Calculated properties

formula  space group  system  functional  remark  result
TiSi2  -  (001) film, about 7 Å thick, with Al for the outermost Si  GGA-PBE  -  density of states within about 0.2 eV of the Fermi energy 0.841 states/eV per atom
orthorhombic MnCoPd2 (110) surface  #47  8.9-Å-thick slab  GGA-PBE  -  density of states within about 0.2 eV of the Fermi energy 0.999 states/eV per atom; electron spin polarization in an energy window around EF -65.84 %; highest spin moment of any atom 3.972 Bohr magnetons
cubic W (110) surface  #229  6.7-Å-thick slab  rev-vdW-DF2  -  density of states within about 0.2 eV of the Fermi energy 0.893 states/eV per atom
1T-PtSe2  -  sheet, 4 layers thick  rev-vdW-DF2  doubtful  density of states within about 0.2 eV of the Fermi energy 0.166 states/eV per atom
TiMoC  P3m1  (11-20) surface, 6.0 Å film  RPBE  -  density of states within about 0.2 eV of the Fermi energy 0.861 states/eV per atom
CoNiAl2  P21  -  GGA-PBEsol  -  density of states within about 0.2 eV of the Fermi energy 0.776 states/eV per atom
tetragonal TiVO4 (100) surface  #113  9.1-Å-thick slab  PW91  doubtful  density of states within about 0.2 eV of the Fermi energy 0.202 states/eV per atom; electron spin polarization in an energy window around EF 99.61 %
B1 MnO (001) surface  -  10.8-Å-thick slab  PBE+U  not the ground state  density of states within about 0.2 eV of the Fermi energy 0.015 states/eV per atom; highest spin moment of any atom 4.519 Bohr magnetons
tetragonal Ta2NbC3 (001) surface  #139  6.7-Å-thick slab  GGA-PBE  -  density of states within about 0.2 eV of the Fermi energy 0.383 states/eV per atom
TiVSi4  P2/c  (001) surface, 5.8 Å film  MS2  -  density of states within about 0.2 eV of the Fermi energy 0.552 states/eV per atom
rhombohedral Ag (0001) surface  #166  4.9-Å-thick slab  GGA-PBE  doubtful  density of states within about 0.2 eV of the Fermi energy 0.303 states/eV per atom
Cu3Al  Pmmn  -  LDA  -  density of states within about 0.2 eV of the Fermi energy 0.330 states/eV per atom
NaAlGe  P4/nmm  (100) surface, 10.5 Å film  SCAN  -  density of states within about 0.2 eV of the Fermi energy 0.174 states/eV per atom
B2 RuAl (110) surface  -  4.2-Å-thick slab  GGA-PBE  -  density of states within about 0.2 eV of the Fermi energy 1.560 states/eV per atom
3R-NbSe2  -  sheet, 3 layers thick  optB86b-vdW  -  density of states within about 0.2 eV of the Fermi energy 0.871 states/eV per atom
ZrTiSi4  Pmmn  (010) surface, 5.4 Å film  r²SCAN  doubtful  density of states within about 0.2 eV of the Fermi energy 0.446 states/eV per atom
Mo2Pt3Pd  Pmm2  (110) surface, 4.5 Å film  GGA-PBEsol  -  density of states within about 0.2 eV of the Fermi energy 0.835 states/eV per atom
orthorhombic SrGa2In2  #44  -  PBE+D4  -  density of states within about 0.2 eV of the Fermi energy 0.300 states/eV per atom
tetragonal PtPdSi  #119  -  PW91  -  density of states within about 0.2 eV of the Fermi energy 0.436 states/eV per atom; Fermi-surface average of vF 6.972 10⁵ m/s
HfWO4  Pmmm  (010) surface, 10.3 Å film  GGA-PBE  -  density of states within about 0.2 eV of the Fermi energy 0.652 states/eV per atom
orthorhombic Hf2CSi (100) surface  #31  4.8-Å-thick slab  GGA-PBE  -  density of states within about 0.2 eV of the Fermi energy 0.770 states/eV per atom
Li2FeNiO4  I-4m2  (100) surface, 3.9 Å film  LDA  -  density of states within about 0.2 eV of the Fermi energy 0.428 states/eV per atom; electron spin polarization in an energy window around EF -28.40 %; highest spin moment of any atom 2.480 Bohr magnetons
trigonal Ti2VCN2  #156  -  GGA-PBEsol  -  density of states within about 0.2 eV of the Fermi energy 0.441 states/eV per atom; GH 208.1 GPa; VRH Young's modulus 508.2 GPa; elastic constant C11 570.9 GPa; elastic constant C12 151.8 GPa; elastic constant C13 185.8 GPa
HfZrN2  P-6m2  (11-20) surface, 4.8 Å film  GGA-PBE  -  density of states within about 0.2 eV of the Fermi energy 0.663 states/eV per atom
orthorhombic MoFe2B4 (001) surface  #71  18.8-Å-thick slab  r²SCAN  -  density of states within about 0.2 eV of the Fermi energy 0.372 states/eV per atom; electron spin polarization in an energy window around EF -42.14 %; highest spin moment of any atom 2.096 Bohr magnetons
tetragonal AuCuBi  #129  -  GGA-PBE  -  density of states within about 0.2 eV of the Fermi energy 0.374 states/eV per atom
rhombohedral Bi (11-20) surface  #166  9.2-Å-thick slab  GGA-PBEsol  doubtful  density of states within about 0.2 eV of the Fermi energy 0.238 states/eV per atom
ZrTiCS  R3m  (11-20) surface, 6.7 Å film  GGA-PBE  -  density of states within about 0.2 eV of the Fermi energy 0.584 states/eV per atom
bcc Nb (110) surface  -  9.2-Å-thick slab  GGA-PBE  -  density of states within about 0.2 eV of the Fermi energy 1.218 states/eV per atom
orthorhombic CoNi2Si6 (100) surface  #71  7.6-Å-thick slab  r²SCAN+rVV10  -  density of states within about 0.2 eV of the Fermi energy 0.255 states/eV per atom
CoNiCu  P3m1  (11-20) surface, 3.7 Å film  GGA-PBE  -  density of states within about 0.2 eV of the Fermi energy 1.260 states/eV per atom; electron spin polarization in an energy window around EF -73.68 %; highest spin moment of any atom 1.963 Bohr magnetons
L12 ScIn3 (111) surface  -  12.9-Å-thick slab  GGA-PBE  -  density of states within about 0.2 eV of the Fermi energy 0.546 states/eV per atom